Simulation summary

Formula  System  Theory  Remark  Result
SiO2-on-Si3N4 structure  N atom (bonded to 3 Si at 1.71 to 2.06 Å; 3.2 Å from the defect's centre; 3.2 Å into the amorphous Si3N4 from the interface) at an O vacancy (charge -1; spin moment 1 μB; 0.3 Å into the amorphous Si3N4 from the interface) in a stack  HSE06 ΔSCF  atoms' shifts narrowly missed their lab check; one small model of the interface; the mean of any spin-split line; the carrier is trapped on other atoms nearby  N 1s CLS vs. mean BE inside defect-free a-Si3N4 -1.13 eV
bare β-Si3N4(0001)  N atom (in C6H18N3Ti; bonded to 2 C and Ti, and to Si of the surface; one of 2 alike) of reacted Ti(NMe2)4 (split into C6H18N3Ti (on N and Si) and C2H6N (on Si)), coverage 0.67 per nm²  HSE06 ΔSCF on r2SCAN+rVV10 geometries  not checked against measurements; the surface is metastable, as it has a lower form; other products may be lower  ΔBE(N 1s) vs. N bonded to 2 C and Ti in Ti(NMe2)4(g) 1.65 eV